First-principles data

Task: estimate the PBEsol on r2SCAN geometries result for Rh impurity in ZrC (zirconium carbide) (#225) (rich limits set by the pure elements or spontaneous vacancies, ignoring other compounds) (remark: the same calculation in r2SCAN missed its lab check).
Answer: equilibrium E_a for C-vacancy-assisted diffusion from the ground-state site, Zr-rich 2.22 eV and activation energy for C-vacancy-mediated diffusion at equilibrium under C-rich conditions, referenced to the most stable site 4.98 eV